Simulation summary

1. C2GeSi3 (I-4m2): GGA-PBEsol DOS within ~0.2 eV of E_F 0.196 states/eV per atom
2. MoSi2-type AlAu2, (001)-oriented surface, 4.4 Å thick film: vdW-DF-cx surface energy σ 1.6 J m-2
3. Bi2SSeTe (R3m), freestanding sheet, 1L: SevenNet-l3i5+D3(BJ) (machine-learned potential) cleavage energy E_cl 0.4 J m-2
4. AgAu2PdPt2 (Amm2): GGA-PBE (remark: doubtful: it includes the strain energy of another functional's geometry) formation energy from the elements 0.0 eV atom⁻¹
5. AlIrY (Imma): WC DOS within ~0.4 eV of E_F 0.629 states/eV per atom
6. HgI2-type zinc chloride, freestanding sheet, 2L: PBE+D3(BJ) mean NN distance 2.289 Å, out-of-plane distance between the outermost atoms 8.233 Å, mean spacing of neighbouring layers 5.459 Å
7. CoGeNiSi (Pmc2_1): GGA-PBEsol lowest Γ-point phonon frequency excluding acoustic modes (imaginary reported as negative) 127.2 cm^-1
8. GeSi5 (I-4m2): GGA-PBE unit-cell parameter a 3.904 Å, c 16.55 Å
9. CsCu2O4Rb (Amm2), (010)-oriented surface, 12.7 Å thick film: SevenNet-0 (machine-learned potential) surface energy σ 0.2 J m-2
10. Fe4NbTi (P6_3mc): rSCAN (remark: doubtful) net magnetization 1.0 μ_B/atom
11. palladium diselenide (Pa-3), neutral vacancy on the Pd sublattice (V_Pd), Se-rich limit, 24-atom supercell: PET-MAD-S 1.6 (machine-learned potential) defect formation enthalpy ΔH_f -0.2 eV
12. Ag6GaSn (P-6m2): r2SCAN+rVV10 DOS within ~0.4 eV of E_F 0.290 states/eV per atom
13. rock-salt ZrN (Fm-3m), C substituting for N, 6.25% C: GGA-PBE DOS within ~0.4 eV of E_F 0.321 states/eV per atom
14. Cs4O6SeW (P3), neutral vacancy on the Cs sublattice (V_Cs) (site 4 of 4), calculated in a cell of 36 atoms: GGA-PBE computed widest band gap in the vicinity of the Fermi level 2.504 eV, computed ε(lowest unoccupied) − ε(highest occupied) 0.000 eV
15. Al4Cu (C2/m), (001)-oriented surface, 5.9 Å thick film: GGA-PBE work function φ 4.4 eV
16. Cd6S4SeTe (Cm): PET-MAD-S 1.6 (machine-learned potential) formation energy from the elements -0.7 eV atom⁻¹
17. La3Ac (Pm-3m): GGA-PBEsol cell volume per atom 36 Å3/atom
18. Ge2STe (Cm), neutral Te-on-S antisite (Te_S), 36-atom simulation cell, with respect to the elemental phases: GGA-PBE defect formation enthalpy ΔH_f 0.4 eV
19. yttrium oxychloride (P4/nmm), (101)-oriented surface, 13.2 Å thick film: HSE06@PBE computed bandgap energy 5.7 eV
20. O8SiTiZr2 (I-4m2), Bi dopant on a Ti site (Bi_Ti), substitution level 1/4: SevenNet-l3i5 (machine-learned potential) ΔE_sub 7.8 eV
21. Ge5Si3 (P-43m): r²SCAN unit-cell parameter a 5.575 Å, density 4.287 g/cc, mean NN distance 2.410 Å, mean interatomic distance between silicon and its 4 nearest neighbouring atoms 2.405 Å
22. Sn3SiGe2C6 (Cm): GGA-PBE K_0 146 GPa
23. SrCl2 (Pnnm), (010) surface, 13.3 Å film: HSE06@PBE computed E_g^dir 6.450 eV [experimental value: bulk SrCl2 (Fm-3m): band gap = 7.5 eV]
24. Cu2IN2Sc (P-6m2): GGA-PBEsol formation energy from the elements -0.3 eV atom⁻¹